Rh(CH$_{2}$CHCH$_{2}$)$_{3}$ on O-precovered Rh(111) (10.2 O/nm²), 1.57 nm² surface supercell by r2SCAN+rVV10//rev-vdW-DF2 (remark: the same calculation in rev-vdW-DF2 missed its lab check on clean surfaces; it may split as it lands; the slab's lower magnetic state isn't used) => change in adsorption energy from the clean surface (positive if weaker) -0.20 eV
single PtSe$_{2}$ sheet on a polar monolayer Ga$_{2}$S$_{3}$ substrate of the α-In$_{2}$Se$_{3}$ structure type, 1×1 polar layer strained to the 1×1 PtSe$_{2}$ lattice, with its polarization and tetrahedrally coordinated side toward the overlayer by r2SCAN+rVV10 (remark: not checked against measurements) => valence band maximum relative to the vacuum above (at 0.21 of the way from Γ to K) -5.950 eV, share of the valence band maximum on layer 1 from the bottom 18 %, share of the valence band maximum on layer 2 from the bottom 82 %, conduction band minimum relative to the vacuum above (at 0.44 of the way from Γ to M) -4.360 eV, share of the conduction band minimum on layer 1 from the bottom 3 %, share of the conduction band minimum on layer 2 from the bottom 97 %
Al$_{2}$O$_{3}$ in non-crystalline form, reaction Al-O + NH3 → Al-NH2 + H-O of one molecule with one Al-O bond, for one representative 1.82 Å Al–O bond, attacked Al coordinated by 5 O, leaving O by 3 Al, at 118° and 132° to the breaking bond by r2SCAN+rVV10 (remark: barely checked against measurements; a learned potential made the glass; other bonds change too; probably about 0.2 eV too low, to judge by coupled cluster on molecules; the search is unsure in glasses with a metal; the attacked bond doesn't fully break) => transition-state energy (relative to the free gas and the empty glass) 2.48 eV
Ni3Ti-type TiPt$_{3}$, r2SCAN-relaxed structure by r2SCAN + Boltzmann transport with a constant mean free path (remark: this method missed its lab check) => ordinary weak-field Hall coefficient at 295 K (negative if electron-like) (field along a) 2.94 ×10⁻¹⁰ m³/C, ordinary weak-field Hall coefficient at 295 K (negative if electron-like) (field along c) 74.9 ×10⁻¹⁰ m³/C, ordinary weak-field Hall coefficient at 295 K (negative if electron-like) (averaged over directions) 26.9 ×10⁻¹⁰ m³/C
interstitial O at the coincidence interface of tetragonal WSi2(110) with Ti-terminated TiN(111), one solute atom per 0.71 nm², matched at 4:9 surface cells, rotated by 0.2°, TiN strained by 1.2% and 0.4% by DFT (r2SCAN) (remark: not checked against measurements; an idealized interface, with no sites tried inside the TiN; the conductor would break within itself first) => free-surface segregation energy from an interstitial site in bulk WSi2 (negative if bound) (solute on the WSi2 fracture surface) -4.97 eV
(0001) surface of β-Si$_{3}$N$_{4}$ carrying 6.0 fluorine atoms and 6.0 NH groups per nm², following HF adsorption to a coverage of 4.0 nm⁻², surface unit cell of 1.50 nm² by r2SCAN+rVV10 (remark: a rebuilt layer, which a real surface needn't reach; from a provisional projection) => mean ICOHP of the intact back bonds to N before the modification (surface Si bonded to 1 F of the added atoms) -8.06 eV, mean ICOHP of the intact back bonds to N after the modification (surface Si bonded to 1 F of the added atoms) -8.37 eV
wurtzite GaN (space group P63mc), Ga on N's site, in its lowest form at each charge by hybrid DFT (HSE06) (remark: not checked against measurements) => lowest principal value of the elastic dipole (positive if it expands the crystal) (charge 0) 19.6 eV, middle principal value of the elastic dipole (positive if it expands the crystal) (charge 0) 19.6 eV, highest principal value of the elastic dipole (positive if it expands the crystal) (charge 0) 29.9 eV
formation of Mo(NH$_{2}$)F* and HF* from Mo(NH$_{2}$)(HF)F* on the Mo/N-terminated (001) facet of β-phase Mo$_{2}$N by harmonic transition-state theory on RPBE//rev-vdW-DF2 => log10 of the forward rate constant in s⁻¹ (200 °C) 12.1, log10 of the forward rate constant in s⁻¹ (300 °C) 12.3, log10 of the forward rate constant in s⁻¹ (400 °C) 12.5, log10 of the backward rate constant in s⁻¹ (300 °C, per site at unit coverages) 13.1
alpha-cristobalite SiO$_{2}$ (101) surface, single silanol coverage 4.9 /nm², reaction O-SiMe3* + N2O → O-SiMe2(OMe)* + N2 (oxidant's insertion; following O-H* + SiMe3(NMe2) → O-SiMe3* + HNMe2; the grafted Si is bonded to one O of the surface), surface cell area 1.63 nm² by RPBE//r2SCAN+rVV10 (remark: not checked against measurements) => adsorption energy before reaction (negative if bound) 0.16 eV, reaction energy (from the separated reactants to the separated products) -2.67 eV, reaction energy (from the separated reactants to the separated products, at the best site found) -2.64 eV, reaction energy (from the separated reactants to the adsorbed products, before desorption) -2.57 eV, desorption energy of the gaseous product -0.10 eV
SF$_{4}$ on 2×1-reconstructed Si$_{0.5}$Ge$_{0.5}$(100) with both atoms of each dimer capped by one H, molecular adsorption, coverage 0.82 nm⁻² by r2SCAN+rVV10 (remark: one random arrangement of the alloy; at best metastable, as a reacted form is lower in r2SCAN+rVV10) => shortest nonbonded distance from adsorbate S to surface H 2.70 Å, largest change in S-F bond length on adsorption 0.031 Å
gaseous butyrolactone, name: γ-butyrolactone by ωB97X-D3(BJ) => zero-point energy 2.711 eV
OH-terminated amorphous HfO$_{2}$ (6.7 OH nm⁻²), surface O atom (bonded to 3 Hf; 3.9 Å below the adsorbate-free surface's top heavy atom) beside intact adsorbed Hf(NMe2)4, at a coverage of 0.84/nm² by r2SCAN on r2SCAN+rVV10 geometries (remark: one small patch, and a learned potential made the glass; at best metastable, as a reacted form is lower; a bond of the surface opens) => Bader charge of O (ground state) -1.27 e, Bader charge of O (with the core hole, counting its charge) -0.78 e
am-InGaZnO$_{4}$, Zn atom (with a share of the trapped electrons; neighbours O at 1.94, 2.00 and 2.20 Å; nearest metal In at 2.67 Å; 1.86 Å from the defect) at an O vacancy (charge 0; the missing O was bonded to 2 In, 1 Ga and 1 Zn; nearest metals In at 1.8 Å, Zn at 1.9 Å, Ga at 2.2 Å, In at 2.7 Å and Zn at 3.2 Å) by DFT (r2SCAN) (remark: not checked against measurements; a learned potential made the glass; with the core hole its sign may differ) => initial-state Zn 1s binding-energy shift (relative to its element's mean in the defect-free film) 0.76 eV, initial-state Zn 1s binding-energy shift (relative to the same atom without the defect) 0.66 eV
bare TiN(100) slab, TiCl4 adsorbed on a full inhibitor layer of bis(dimethylamino)dimethylsilane (bound by SiMe2(NMe2)2 → SiC4H12N* + C2H6N*; 1.1 per nm²), 1.78 nm² surface unit cell by r2SCAN+rVV10 => shortest distance from the molecule's Cl to the surface's Ti 2.44 Å, shortest distance from the molecule's Ti to the surface's N 2.10 Å, shortest distance from the molecule's Ti to an inhibitor's N 2.09 Å, height of the precursor's Ti above the undisturbed layer's top heavy atom -0.7 Å, net Bader charge of the adsorbed molecule -0.83 e
W(110) (clean surface), reaction Mo(C6H6)2 → C12H11Mo* + H* (by C-H scission) at a full inhibitor layer of (dimethylamino)trimethylsilane (bound by SiMe3(NMe2) → SiC5H14N* + ½ H2; 2.0 per nm²), cell footprint 1.48 nm², gas pressure set to 10 Pa by transition-state theory on rev-vdW-DF2//r2SCAN+rVV10 (remark: not checked against measurements; a structure isn't fully relaxed; the inhibitors move aside, over an unknown barrier; with estimated vibrations) => log10 of the reaction probability per collision (250 °C) -14.8
bare Au(111), ordered monolayer of the alkyne C10H18 (R-C≡CH → RCC* + ½ H2, R = octyl), 5.49 molecules per nm², 2 per cell by rev-vdW-DF2 (remark: without the herringbone reconstruction) => number of gauche bonds in the tails 0 per cell, mean number of bonds to the surface 2.5 per molecule, mean bond length from the molecule's C to the surface's Au 2.24 Å
cubic indium sesquioxide, vacancy-sulfur pair (Va$_{\mathrm{O}}$–S$_{\mathrm{O}}$), in the energetically most favorable arrangement on its migration route by hybrid DFT (HSE06) (remark: a rival form or path lies close; not checked against measurements) => relaxation volume (charge +2, Fermi level at the valence band top) 11.3 Å³, relaxation volume (charge +2, Fermi level at the conduction band bottom) 23.2 Å³
a-InGaO (In:Ga = 3:1), In atom (bonded to 6 O at 2.03 to 2.33 Å), no defects, quench #1 by DFT (r2SCAN) (remark: such values missed their lab check, which had only other elements; a learned potential made the glass) => quadrupole coupling C_Q of ¹¹⁵In 198 MHz, field-gradient asymmetry η 0.81
elementary step SiHCl$_{3}$* + * → SiHCl$_{2}$* + Cl* on tetragonal WSi$_{2}$(112) with Si termination by RPBE//rev-vdW-DF2 => energy of the transition state relative to the gas-phase reactant 0.89 eV
an isolated pair of neutral Nb and Au atoms, lowest electronic state found, classical scattering by the repulsive part of the potential, Nb striking Au at rest, by laboratory energy by scalar-relativistic r2SCAN (remark: not checked against measurements) => nuclear stopping cross section (at 147 eV) 330 eV Å², nuclear stopping cross section (at 442 eV) 655 eV Å², nuclear stopping cross section (at 1472 eV) 1290 eV Å², nuclear stopping cross section (at 4415 eV) 2150 eV Å²
Σ59 (3 3 10)[1-10] symmetric tilt grain boundary in bcc Mo by RPBE (remark: the same calculation in r2SCAN missed its lab check) => grain boundary energy 1.960 J/m²
a-InGaO (In:Ga = 1:1), O atom (bonded to 1 In and 2 Ga; 3.64 Å from the defect) at interstitial H (charge +1; as a hydroxyl; nearest metals In at 2.7 Å, In at 2.7 Å, In at 2.7 Å, Ga at 3.0 Å and In at 3.3 Å) by HSE06 on r2SCAN geometries (remark: such values missed their lab check; a learned potential made the glass) => quadrupole coupling C_Q of ¹⁷O 5.69 MHz
w-AlP with a 180° domain wall on (10$\bar{1}$0), IDB* model of the zigzag inversion domain boundary, ε$_{11}$ = ε$_{22}$ = +3% (3 = polar axis) by r2SCAN+rVV10 (remark: this method missed its lab check) => expansion across the wall 6 pm
Si-C bond breaking by F⁻ in the water-solvated SiF$_{3}$-CH$_{3}$ cluster model of a low-dielectric-constant organosilicate, associative pathway, 3 additional explicit waters, etchant concentration 1 mol/L by ωB97M-V/C-PCM//B3LYP-D4 (remark: this method missed its lab check; the change with temperature is unreliable) => log10 of the Eyring rate per bond in s⁻¹ (80 °C, 1 mol/L of etchant) -6.1
H interstitial near the interface of SiO$_{2}$ and Si$_{0.75}$Ge$_{0.25}$(001) strained to Si, 1.0 Å into the Si0.75Ge0.25 from interface 2, bonded to 1 O at charge +1, bonded to 1 Si at charge -1 by hybrid DFT (HSE06) (remark: one site in one model; shallow levels aren't counted; its depth differs with its charge) => stable charge with the Fermi level at the VBM of Si0.75Ge0.25 1 e, stable charge with the Fermi level at the CBM of Si0.75Ge0.25 -1 e
Lu4Ni13C4 (space group Cmmm), r2SCAN structure, axes c < a < b by LAK + Boltzmann transport with a constant mean free path (remark: not checked against measurements) => transverse orbital magnetoresistance Δρ/ρ (averaged over three axes, with field times mean free path at 100 T nm) 3.9 %, transverse orbital magnetoresistance Δρ/ρ (averaged over three axes, with field times mean free path at 1000 T nm) 65 %, longitudinal orbital magnetoresistance Δρ/ρ (averaged over three axes, with field times mean free path at 100 T nm) 1.4 %, longitudinal orbital magnetoresistance Δρ/ρ (averaged over three axes, with field times mean free path at 1000 T nm) 21 %
tellurium atom replacing selenium in a free-standing 1T-PtSe$_{2}$ monolayer by hybrid DFT (HSE06) (remark: a hybrid suits the metal reservoir poorly; a lower bound, as the guest's own compounds aren't counted; not checked against measurements) => formation energy when neutral (Pt-rich, with Te from solid Te) -0.64 eV, formation energy when neutral (Se-rich, with Te from solid Te) 0.14 eV
amorphous 2:1:1 indium-gallium-zinc oxide, H atom (neighbours Ga at 1.54 Å (which has 3 O), In at 2.32 Å (6 O); nearest O at 2.41 and 2.46 Å) at interstitial H (charge -1; as H on metal; nearest metals Ga at 1.5 Å, In at 2.3 Å, In at 2.9 Å, In at 3.1 Å and In at 3.3 Å) by HSE06 on r2SCAN geometries (remark: such values missed their lab check, which had only other elements; a learned potential made the glass; usually not the lowest form at this charge; includes a lasting rearrangement of the glass) => quadrupole coupling C_Q of ²H 0.083 MHz, field-gradient asymmetry η 0.18
Ga-doped monoclinic Hf$_{0.5}$Zr$_{0.5}$O$_{2}$ (P21/c) with Ga on 12.5% of cation sites and charge-compensating vacancies on 3.12% of O sites, Hf$_{14}$Zr$_{14}$Ga$_{4}$O$_{62}$ SQS supercell, one configuration, matched to the polar phase's (001) plane at -2% biaxial strain, own lowest-energy orientation by r2SCAN+rVV10 (remark: not checked against measurements) => mean static permittivity (at fixed strain) 17.3, static permittivity normal to the film (at fixed strain, with its long axis along the film's normal and its twofold axis in the film's plane) 15.5, mean optical permittivity 4.63, lowest principal static permittivity (at fixed strain) 15.2, middle principal static permittivity (at fixed strain) 18.0, highest principal static permittivity (at fixed strain) 18.9
gaseous WCl6, name: tungsten hexachloride by ωB97M-V without VV10//ωB97X-D3(BJ) => dipole moment 0.01 D
bare Ru(0001), reaction RuCp2 → C10H9Ru* + H* (by C-H scission; RuCp2 = bis(cyclopentadienyl)ruthenium) at a full inhibitor layer of butylphosphonic acid (bound by BuPO3H2 → PC4H10O3* + ½ H2; 5.7 per nm²), less one molecule per cell,, 1.57 nm² cell by r2SCAN+rVV10 (remark: not checked against measurements; an unconfirmed saddle; the reference layer relaxed to a lower form; the top may be a constrained point on the way into the layer) => transition-state energy (relative to the separated reactants) 1.48 eV, activation barrier (from the adsorbed state) 2.01 eV, shift of the transition-state energy by the inhibitor (inhibited less uninhibited surface, each at its best site) 3.56 eV
bare C54-TiSi$_{2}$(001) slab, reaction [C4H7O]* + Hf(NMe2)4 → NMe2* + [C4H7O]Hf(NMe2)3* (Hf(NMe2)4 = tetrakis(dimethylamido)hafnium) at a full inhibitor layer of butanal (bound by butanal → C4H7O* + H*; 3.8 per nm²), less one molecule per cell,, cell footprint 1.57 nm², gas pressure set to 10 Pa by transition-state theory on optB88-vdW//r2SCAN+rVV10 (remark: not checked against measurements; an unconfirmed saddle; the slab has a lower form; with estimated vibrations) => log10 of the rate constant of the reaction from the adsorbed state in s⁻¹ (250 °C) -3.8